titanium disilicide (Fddd, orthorhombic), C54 cell with b < a < c, fully relaxed shear deformation in the (001)[110] slip system
functional: r²SCAN
lowest phonon frequency at 21% shear strain (small-supercell wavevectors, translational modes excluded, negative if imaginary): 4.41 THz

SiC (P63mc), 4H polytype, in shear on (11-22) along [-1-123], other stresses relaxed
functional: r²SCAN
lowest phonon frequency at 28% shear strain (small-supercell wavevectors, translational modes excluded, negative if imaginary): 3.58 THz

elemental silicon (Fd-3m, cubic), compressive loading in the [100] direction, uniaxial stress state
functional: r²SCAN
min. phonon freq. (16% compressive strain, small-supercell q-points, excl. Γ acoustic modes, imaginary if < 0): 3.60 THz

Ga2O3 (C2/m), β-gallia-type structure, axes b < c < a, β = 104°, in shear on (100) along [00-1], other stresses relaxed
functional: r²SCAN
lowest phonon frequency at 21% shear strain (small-supercell wavevectors, translational modes excluded, negative if imaginary): 3.03 THz

tungsten silicide (I4/mmm, tetragonal), C11b crystal, equal tensile stress in all directions
functional: r²SCAN
remark: past the first instability in r2SCAN
lowest phonon frequency at 10% mean linear strain (small-supercell wavevectors, translational modes excluded, negative if imaginary): -1.17 THz

elemental tantalum (Im-3m, cubic), relaxed [100] tensile loading at a fixed hydrostatic pressure of −2 GPa, stress and strain measured from equilibrium at that pressure
functional: r²SCAN
frequency of the softest non-translational phonon mode in a small supercell under 15% tensile strain (negative values denote imaginary modes): 1.32 THz

RuAl (Pm-3m), in tension along [111], other stresses relaxed
functional: r²SCAN
remark: run without spin, though a magnetic state lies lower at the highest stress; past the first instability in r2SCAN
frequency of the softest non-translational phonon mode in a small supercell under 15% tensile strain (negative values denote imaginary modes): -1.48 THz

Rh (Fm-3m), under a constant hydrostatic pressure of 8 GPa, in tension along [100], other stresses relaxed, stress and strain counted from the hydrostatic state
functional: r²SCAN
remark: run without spin, though a magnetic state lies lower at the highest stress; past the first instability in r2SCAN
frequency of the softest non-translational phonon mode in a small supercell under 12.5% tensile strain (negative values denote imaginary modes): -1.63 THz
frequency of the softest non-translational phonon mode in a small supercell under 15% tensile strain (negative values denote imaginary modes): -2.75 THz
frequency of the softest non-translational phonon mode in a small supercell under 25% tensile strain (negative values denote imaginary modes): -4.20 THz

tantalum(III) nitride (P-6m2, hexagonal), WC-type phase, stretched in the [2-1-10] direction under uniaxial stress conditions
functional: r²SCAN
frequency of the softest non-translational phonon mode in a small supercell under 20% tensile strain (negative values denote imaginary modes): 1.69 THz

Ru (P63/mmc), in shear on (10-10) along [0001], other stresses relaxed
functional: r²SCAN
lowest phonon frequency at 12.2% shear strain (small-supercell wavevectors, translational modes excluded, negative if imaginary): 2.86 THz

gallium monoarsenide (F-43m, cubic), under [111] uniaxial tensile stress
functional: r²SCAN
frequency of the softest non-translational phonon mode in a small supercell under 15% tensile strain (negative values denote imaginary modes): 2.12 THz

trisilicon tetranitride (P6_3/m, hexagonal), β-Si3N4 prototype, balanced biaxial tensile strain in (10-10), Poisson relaxation allowed along the normal
functional: r²SCAN
minimum phonon frequency over q-points commensurate with a small supercell at a biaxial strain of 13% (excluding acoustic modes at Γ, imaginary given as negative): 4.60 THz